First-principles data

Compound; Space group; System; Functional; Result
TlInSeTe; No. 46; -2% biaxial strain in the (010) plane; HSE06@PBE; calculated minimum direct energy gap 0.638 eV
Tl2ZnTiS4; No. 12; +1.5% shear strain between [100] and [010]; PET-MAD-S 1.6 (machine-learned potential); "E_strain 0.321 meV atom⁻¹; shear stress 0.309 GPa"
Ge2CO6; No. 5; +1.5% shear strain between [010] and [100]; HSE06@PBE; calculated minimum direct energy gap 5.800 eV
GeBrI; -; free-standing 2D crystal, +1% biaxial strain in its plane; PET-OMat-S (machine-learned potential); "E_strain 0.919 meV atom⁻¹; average in-plane stress (tensile positive) 0.282 N/m"